Simulation summary

According to DD-r2SCAN, Au substituting for Zn in sphalerite (zinc sulphide) (μ_tot(q = 0) = 1 μB, μ_tot(q = -1) = 0 μB) (remark: such values missed their lab check) has a relaxation energy (charge 0, from the geometry of charge -1) of 0.30 eV, a Huang Rhys factor (charge 0, from the geometry of charge -1) of 29, an effective phonon energy (charge 0, along the 0/-1 configuration coordinate) of 8 meV, a relaxation energy (charge -1, from the geometry of charge 0) of 0.34 eV, a Huang Rhys factor (charge -1, from the geometry of charge 0) of 32 and an effective phonon energy (charge -1, along the 0/-1 configuration coordinate) of 9 meV.
At the DD-r2SCAN level, Na substituting for Al in α-aluminum oxide (R-3c, No. 167) (μ_tot(q = -1) = 1 μB, μ_tot(q = -2) = 0 μB) (remark: such values missed their lab check) shows a relaxation energy (charge -1, from the geometry of charge -2) of 1.50 eV, a Huang Rhys factor (charge -1, from the geometry of charge -2) of 21, an effective phonon energy (charge -1, along the -1/-2 configuration coordinate) of 66 meV, a relaxation energy (charge -2, from the geometry of charge -1) of 1.68 eV, a Huang Rhys factor (charge -2, from the geometry of charge -1) of 22 and an effective phonon energy (charge -2, along the -1/-2 configuration coordinate) of 70 meV.